Computed values

Q: What does r²SCAN give for γ-dicalcium silicate (-4.5% equibiaxial strain in (001), other strain components zero)?
A: The hole eff. mass (directional harmonic avg.) is 3.266 mₑ, the total energy per atom referenced to zero strain is 43.92 meV per atom and the avg. in-plane stress (+ = tension) is -12.09 GPa.

Task: estimate the GGA-PBE result for monoclinic MoW6Ta (space group P2/m) (-1% isotropic strain within the (001) plane).
Answer: V/N 16.0 A^3/atom

Q: What does LDA give for V2TaNbO8 (space group C2/m)?
A: The cell length a is 9.288 Å, the b-axis lattice constant is 5.876 Å, the c-axis lattice parameter is 4.643 Å, the volumetric mass density is 6.603 g/cm³, the average nearest-neighbour interatomic distance is 1.955 Å and the conventional unit-cell parameter β is 90.76 °.

Task: estimate the GGA-PBEsol result for cubic Rh3Cr (space group Pm-3m).
Answer: net magnetic moment μ 0.29 μ_B/atom